Simulation summary

Within PBEsol ΔSCF on r2SCAN+rVV10 geometries, a C atom (bonded to H and 2 C; one of 5 alike) of intact adsorbed aniline on bare (-111) surface of monoclinic ZrO2 (at a coverage of 0.75/nm²) (remark: not checked against measurements) is found to have a core-level C 1s binding-energy shift (relative to C bonded to H and 2 C in gaseous aniline, a mean over 5 such atoms) of 0.05 eV.
Within HSE, a vacant O site next to a Zr substitutional on Hf in monoclinic HfO2 in P21/c (charge -1, spin 1/2, on the O site with 4 Hf at a mean 2.20 Å, about C1 symmetry, nucleus: O with 4 Hf at 2.12 to 2.26 Å, 3.89 Å from the atom with the most spin) is found to have a net p spin on the atom (in its PAW sphere) of 0.010 electrons.
Within BEEF-vdW on rev-vdW-DF2 geometries, an ordered monolayer of the sulfonic acid C10H5F17O3S (R-SO3H → RSO3* + ½ H2, R = 1H,1H,2H,2H-perfluorodecyl) on Pt(111) (clean surface) (molecules packed at 3 per nm², 1 to a cell) (remark: not checked against measurements) is found to have a reaction energy per molecule (from the uncoated surface and the gas, negative if favourable) of -0.80 eV and a work function of the uncoated surface of 5.92 eV.
The band of the symmetric C-H stretch of CH3 bonded to In (2 modes per cell) at the reacting site after the step Hf-O-H* + InMe3 → Hf-O-InMe2* + CH4 (earlier: HfCl4 binds at O-H and loses Cl as HCl, then H2O replaces the grafted group's Cl with OH, releasing HCl (three times)) on hydroxylated α-cristobalite SiO2(101) (single silanols, 4.9 OH/nm²) (A_cell = 1.6 nm²) was studied in GGA-PBEsol (remark: not checked against measurements; noisy force constants; the product may have lower forms; rough, from few k-points), where its infrared intensity (per cell, summed over both in-plane directions) equals 9.8 km/mol.
Within transition-state theory on rev-vdW-DF2//r2SCAN+rVV10, the etch step (*Si)SiBr3 + Br(g) → *Si• + SiBr4(g) (Br• breaking the last Si-Si back bond; once the site has reacted with 2 HBr) on H-terminated Si(100)-(2×1), one H per dimer atom (A = 1.18 nm² per surface cell) (remark: r2SCAN+rVV10 missed its lab check on barriers; a barrierless path may exist; semilocal DFT tends to lower or remove radicals' barriers; the path was followed in a higher electronic state; without the halogen atom's spin-orbit coupling) is found to have a log10 of the rate of crossing the barrier in s⁻¹ (from the gas at 1 Torr, per free site, 250 °C) of 3.9 and a log10 of the rate of crossing the barrier in s⁻¹ (from the gas at 1 Torr, per free site, 600 °C) of 4.0.
Al(CH3)2Cl adsorbed on Al-terminated γ-TiAl(110) precovered with 6.6 I per nm² (1.37 nm² cell) was studied in r2SCAN+rVV10//rev-vdW-DF2 (remark: the same calculation in rev-vdW-DF2 missed its lab check on clean surfaces; the surface itself rearranges; the layer rearranges into a higher form than its reference, and a lower one may exist; an adsorbed state may be short-lived; may include a further rebuilding of the surface; the slab's lower magnetic state isn't used), where its adsorption energy (negative if bound) equals -0.88 eV.
Within HSE, substitutional O next to substitutional Be in cubic diamond (C) (N↑ − N↓ equivalent to 1 μB at q = +1 and 0 μB at q = 0) (remark: such values missed their lab check) is found to have an emission width at 0 K (electron capture at charge +1) of 0.48 eV.
the reaction Ir(hfac)(CO)2* → Ir(CO)2* + hfac* on Ir(211) precovered with 7.7 CO per nm² (1.82 nm² cell, hfac: hexafluoroacetylacetonate) was studied in RPBE//rev-vdW-DF2 (remark: only an estimate, as no saddle converged), where its energy of the transition state relative to the gas-phase reactant equals 3.36 eV and its energy of the transition state less that on the clean surface, both relative to the gas equals 4.93 eV.